First-principles data

CsOsF6 in R-3 (-3% uniaxial strain along [1-100]) was studied in PBEsol+SOC, where its net magnetization equals 0.35 μB/atom. calcium peroxide in C2/c, no. 15 (+3% uniaxial strain along [010]) was studied in WC, where its computed direct gap Eg,dir equals 3.138 eV. Within r2SCAN, Ca1 Ga1 Sc1 in P63/mmc, no. 194 is found to have a cell volume per atom of 23.6 Å³ per atom. K2LiSb in F-43m was studied in PBEsol, where its electron effective mass m* equals 0.14 m0. Within evGW0@r2SCAN, ordered KI0.25Cl0.25Br0.5 in I-4, no. 82 (+2.25% biaxial strain in the (001) plane) is found to have a computed electronic band gap of 7.16 eV. Within r2SCAN, Au2 Cu2 O4 Pb1 Sn1 in C2, no. 5 is found to have a computed direct gap Eg,dir of 1.113 eV. Within LDA, Al1 Sb1 Ti1 in P4/nmm, no. 129 is found to have an enthalpy of formation of -0.34 eV per atom. Within PBEsol, ordered Mg0.5Zn1.5Pd in P6/mmm, no. 191 is found to have a single-crystal elastic constant C33 of 252.8 GPa, a single-crystal elastic constant C44 of 43.44 GPa, a free-carrier plasma energy averaged over all directions of 6.410 eV, a ħω_p,ab of 5.376 eV, a free-carrier plasma energy in the c direction of 8.091 eV and a product of resistivity and electron mean free path, averaged over directions of 11.03 10⁻¹⁶ Ω m². Within SCAN+rVV10, Ga2 S2 Te1 in Cc, no. 9 is found to have an enthalpy of formation of -0.61 eV per atom. Au4 Sn1 Y1 in P6/mmm, no. 191 was studied in PET-OMat-S (machine-learned potential), where its min. optical phonon freq. at Γ (imag. as negative) equals 28.98 cm^-1. Al2 Se1 Si1 in I-42d, no. 122 was studied in r2SCAN, where its min. optical phonon freq. at Γ (imag. as negative) equals 102.7 cm^-1, its mean κ_lat (T = 300 K) equals 18.11 W m⁻¹ K⁻¹, its in-plane (⊥ c) lattice thermal conductivity at 300 K equals 18.19 W m⁻¹ K⁻¹, its κL along the c axis at 300 K equals 17.95 W m⁻¹ K⁻¹ and its mean phonon thermal conductivity κph at 300 K, excluding phonon-isotope scattering equals 18.96 W m⁻¹ K⁻¹. zinc-blende ZnS was studied in r2SCAN, where its computed electronic band gap equals 2.72 eV. When it is measured, the band gap is 3.6 eV (sphalerite). Within PBEsol, Cu1 Mg1 Sc1 Zn1 in F-43m, no. 216 (remark: without LO-TO splitting) is found to have a highest phonon wavenumber at q = 0 (without LO–TO splitting) of 267 cm^-1. Within MN12-SX, Al1 As1 Ga5 N5 in P3m1, no. 156 is found to have a computed electronic band gap of 0.00 eV. Br6 Tl1 V1 in C2/m, no. 12 was studied in r2SCAN, where its mass density equals 4.538 g cm⁻³, its average nearest-neighbor distance equals 2.543 Å, its unit-cell parameter a equals 10.31 Å, its b-axis lattice constant equals 7.468 Å, its unit cell dimension c equals 8.225 Å and its conventional unit-cell parameter β equals 121.9 °. Within HISS, H2 Hf1 S1 in R3m, no. 160 (on the lattice of HfSeH2) is found to have a min. optical phonon freq. at Γ (imag. as negative) of 244.1 cm^-1. calcium orthogermanate in Pbam, no. 55 was studied in SevenNet-0 (machine-learned potential), where its compression modulus equals 125 GPa. Pd2 Ta1 in Cmcm, no. 63 (-0.8% biaxial strain in the (001) plane) was studied in MACE-MPA-0 (machine-learned potential) (remark: without LO-TO splitting), where its highest phonon wavenumber at q = 0 (without LO–TO splitting) equals 216 cm^-1. Within r2SCAN+D3(BJ), Pt1 S10 Sn2 Zr2 in P-3m1, no. 164 (at 1.5 GPa) (remark: without LO-TO splitting) is found to have a highest phonon wavenumber at q = 0 (without LO–TO splitting) of 374 cm^-1. Mg1 Nb2 Ni3 in P4/mmm, no. 123 (-0.8% biaxial strain in the (001) plane) was studied in PBEsol, where its min. optical phonon freq. at Γ (imag. as negative) equals 97.16 cm^-1. Ge3 La1 Os1 in I4mm, no. 107 was studied in HSE06, where its computed electronic band gap equals 0.00 eV. Within PBEsol, Ga2 N1 P1 in P4/mmm, no. 123 (-1.2% biaxial strain in the (001) plane) is found to have a density of states within about 0.2 eV of the Fermi energy of 0.400 states/eV per atom, a mean Fermi speed of 5.581 10⁵ m/s, a strain-induced change in total energy of 3.506 meV per atom and an average in-plane stress (tensile positive) of -3.758 GPa. Within r2SCAN, ordered BaSe0.25S0.5Te0.25 in Pmmm, no. 47 (+1.5% uniaxial strain along [001]) is found to have a computed direct gap Eg,dir of 2.202 eV. Ag4 Cu1 In1 in P3m1, no. 156 was studied in SevenNet-0 (machine-learned potential), where its single-crystal elastic constant C44 equals 18.09 GPa, its Poisson's ratio (Voigt–Reuss–Hill average) equals 0.405, its longitudinal wave velocity of the polycrystalline aggregate equals 3.321 km s⁻¹, its aggregate shear-wave velocity VS equals 1.325 km s⁻¹ and its Debye temperature derived from elastic moduli equals 170.4 K. Within PET-OMAD-S (machine-learned potential), ZrRh2Pd in P4/mmm is found to have a shear modulus (VRH average) of 98.49 GPa, an E_VRH of 254.3 GPa, a single-crystal elastic constant C11 of 296.6 GPa, a single-crystal elastic constant C12 of 155.2 GPa, a single-crystal elastic constant C13 of 156.6 GPa and a single-crystal elastic constant C33 of 294.1 GPa. D03-ordered triiron aluminide (+3.6% biaxial strain in the (111) plane) was studied in r2SCAN+SOC, where its density of states within about 0.2 eV of the Fermi energy equals 0.720 states/eV per atom, its highest spin moment of any atom equals 2.674 μ_B and its largest absolute orbital contribution to an atom's magnetic moment equals 0.070 μ_B. Experiment gives unstrained Fe3Al (DO3, Fm-3m) an ordered moment of 2.18 μB (for Fe, 300 K, Fe_II site, spin moment, corrected to perfect atomic order). Within HSE06, Cu2 Rh1 in I4/mmm, no. 139 is found to have an enthalpy of formation of 0.08 eV per atom. Within rVV10, Cl1 H1 Pb1 Se1 in C2/m, no. 12 is found to have a cell volume per atom of 25.1 Å³ per atom. Ca1 Cd1 Cu4 O6 in Pmm2, no. 25 (-1.5% biaxial strain in the (100) plane) was studied in PBEsol, where its cell volume per atom equals 11.7 Å³ per atom. Within PBEsol, Nb5 W1 in Cmmm, no. 65 is found to have a cell volume per atom of 17.1 Å³ per atom. Within DD-r2SCANH, SrBi2Sc2O7 in R32 is found to have a computed electronic band gap of 5.80 eV. Ag1 Cl1 S1 Sr1 in P4/nmm, no. 129 (-1.2% uniaxial strain along [001]) was studied in PBEsol (remark: without LO-TO splitting), where its highest phonon wavenumber at q = 0 (without LO–TO splitting) equals 267 cm^-1.